- BaCa2I4Br2 (space group C2): DFT-HSE06 (remark: doubtful: it includes the strain energy of another functional's geometry) mixing energy relative to BaCa2Br6 and BaCa2I6 in the P-31m structure 3.188 meV atom⁻¹